Computed values

formula  symmetry  case  theory  remark  result
rhombohedral Au₄YZn₃  R3̄m  -  GGA-PBEsol  -  enthalpy of formation -0.43 eV/atom
tetragonal GaMnPd₂  I4/mmm  neutral palladium-on-manganese antisite defect (PdMn), 32-atom cell, chemical potentials of the pure elements  GGA-PBEsol  -  E_f -0.29 eV
tetragonal MoPd₇  I4/mmm  (100) slab, 7.8 Å thick film  HSE  -  N(E) within ~0.2 eV of EF 0.469 states/eV per atom
monoclinic Ge₅S₂SeTe₂  Cm  -  r²SCAN  doubtful: it includes the strain energy of another functional's geometry  enthalpy of formation -0.07 eV/atom